Calculated properties

Task: estimate the TASK result for trigonal NiPt2Hf3Si3 (P3m1).
Answer: CBM effective mass 0.99 m_0

Q: What does HSE06 give for tetragonal ordered Cs0.5Na0.5Br (P4/nmm) (-0.75% equibiaxial strain in (001))?
A: The CBM effective mass is 0.37 m_0.

Q: What does PBEsol give for cubic HfAu3NaTe4 (P-43m)?
A: The CBM effective mass is 0.12 m_0.

Q: What does LDA give for orthorhombic GaBN2 (Aem2) (at p = 4 GPa)?
A: The CBM effective mass is 0.75 m_0.